Task: estimate the HSE06 result for an Al$_\text{Hf}$-V$_\text{O}$ pair in monoclinic HfO$_{2}$ (on the O site with 3 Hf neighbours at a mean 2.08 Å, net spin 1 μB at charge +2 and 0 μB at charge +1, in a metastable form at charge +1).
Answer: generalized coordinate change ΔQ, charge states +2/+1 5.08 amu^½ Å and ΔR$_{max}$ between charge states +2 and +1 0.50 Å